First-principles data

Within r2SCAN, LiSc2OsO6 in P21/c (+1% biaxial strain in the (001) plane) is found to have a maximum local spin moment of 2.116 μB, an elastic strain energy of 1.553 meV atom⁻¹ and a ⟨σ∥⟩ (tension positive) of 2.461 GPa.